According to r2SCAN-L, triclinic NbWS3Se in P1, #1 has an electronic DOS in a window of about ±0.4 eV centered on the Fermi energy of 0.446 states/eV per atom.
According to r2SCAN meta-GGA, a neutral V_Zr center (next to 3 Se and 3 Te) in trigonal ZrPtSe2Te2 in P3m1, #156 (36-atom cell) has an electronic DOS in a window of about ±0.4 eV centered on the Fermi energy of 0.297 states/eV per atom.